Benchmark for τ-Ti2Co21B6

Lattice constant a. Calculations give 10.45 Å with PBE. Experiment gives 10.537 Å (298 K).